wurtzite-stannite Cu2ZnGeS4 [Pmn21] | r2SCAN+rVV10 with independent particles and HSE06's gap | spread of the onset of absorption between polarisations: 0.21 eV | electronic permittivity by independent particles: 6.98 | limiting solar efficiency of a film 500 nm thick: 22.6 % | absorption coefficient at 589 nm: 2.73 per μm; vs measured: Cu2ZnGeS4 (phase not stated): electronic permittivity 6.3 (Sellmeier extrapolation to infinite wavelength, spectroscopic ellipsometry)
Sc4CoPd3 [Im-3m] | r2SCAN | magnetic moment: 0.1 μB per atom
K2Sn2O3 [I213] | HSEsol | calculated least direct gap: 1.75 eV | calculated band gap with spin-orbit coupling: 1.61 eV | density: 4.24 g/cm³ | energy above competing phases: -41 meV/atom; vs measured: K2Sn2O3 (rhombohedral, R-3m): density 3.98 g/cm³
SrSn2P2 [R-3m] | Boltzmann equation in r2SCAN | share of the lattice thermal conductivity that is tunnelling between modes at 300 K by the Boltzmann equation in r2SCAN: 1.83 % | mean width of the phonons, as a share of their frequency, in r2SCAN with dispersion forces at 300 K: 1.0 %
GeSe2 [I-42d] | perturbation theory (r2SCAN) | electronic permittivity, as AMSET was given it: 6.5
PbHg2O4 [Pbam], temperature: 300 | r2SCAN | share of the heat-carrying phonons' scattering that is by four-phonon collisions at 300 K by the Boltzmann equation in r2SCAN: 11.6 % | free path beyond which half of the heat is carried at 300 K by the Boltzmann equation in r2SCAN: 3.2 nm
Ge2Se3 [P-3m1] | rev-vdW-DF2 | density: 5.70 g/cm³ | energy above competing phases: 18 meV/atom | states at Fermi level: 0.43 per eV per atom
LiTaO2 [P63/mmc], element: O, hole: whole | r2SCAN, with a whole hole | first inflection of the O K edge with a whole hole: 533.1 eV | first peak of the O K edge with a whole hole: 533.7 eV | cross-section at the first peak of the O K edge with a whole hole: 1.453 Mb | tallest peak of the O K edge with a whole hole: 533.7 eV